DFT results

We ran r2SCAN molecular dynamics on the recoil ejection of Ge from the surface of bare Si0.5Ge0.5(100), with buckled dimers (p(2×2)) (kick 50° from the outward normal at a random open azimuth to the Ge atom, which has 2 Ge-Ge and 1 Ge-Si bonds to the surface and is outermost, 1.22 nm² cell at 0 K, one trajectory after a recoil of 11.74 eV) and found that its rise of the Ge (at 153.13 fs) is 3.50 Å and its rise of the Ge (at 193.26 fs) is 4.01 Å. We ran r2SCAN molecular dynamics on the recoil ejection of Ge from the surface of bare Ge(111), with adatoms and rest atoms (2×2) (kick along the outward normal to the Ge atom, which has 3 Ge-Ge bonds to the surface and lies 0.73 Å below the highest atom, 1.66 nm² cell at 0 K, one trajectory after a recoil of 6.187 eV) and found that its rise of the Ge (at 14.36 fs) is 0.57 Å, its rise of the Ge (at 27.13 fs) is 1.01 Å, its rise of the Ge (at 46.28 fs) is 1.54 Å, its rise of the Ge (at 72.24 fs) is 2.06 Å, its rise of the Ge (at 106.53 fs) is 2.58 Å and its rise of the Ge (at 142.53 fs) is 3.02 Å.